Calculated properties

We ran harmonic transition-state theory on rev-vdW-DF2 on the Langmuir–Hinshelwood step cyclo[C(CH2CH3)(O)CHCHCHCH](a) + O(a) → cyclo[C(CH2CH3)(O)CHCCHCH](a) + OH(a) over Ir(100) (remark: this method missed its lab check on barriers; the barrier may be too low, as DFT didn't follow the whole path) and found that its log10 of the forward rate constant in s⁻¹ (200 °C, per site at unit coverages) is 0.2, its log10 of the forward rate constant in s⁻¹ (300 °C, per site at unit coverages) is 2.4, its log10 of the forward rate constant in s⁻¹ (400 °C, per site at unit coverages) is 4.0 and its log10 of the backward rate constant in s⁻¹ (300 °C, per site at unit coverages) is 4.5.